First-principles data

compound  system  theory  remark  result
O2 on Si-terminated tetragonal WSi2(112) in the presence of preadsorbed oxygen (12.9 × 10¹⁴ atoms/cm²)  surface cell area 1.24 nm²  rev-vdW-DF2  the surface itself rearranges; the layer rearranges into a higher form than its reference, and a lower one may exist; it may split as it lands; may include a further rebuilding of the surface  shortest bond from adsorbate O to surface Si 1.76 Å; O-O bond length within the adsorbate 1.49 Å
atomic O adsorbed on Si-terminated Mo3Si(110) precovered with 14.8 O per nm²  1.35 nm² cell  rev-vdW-DF2  the surface itself rearranges; the layer rearranges into a higher form than its reference, and a lower one may exist; the layer has a lower arrangement that the search missed  shortest bond from adsorbate O to surface Si 1.60 Å; shortest bond from adsorbate O to surface Mo 2.10 Å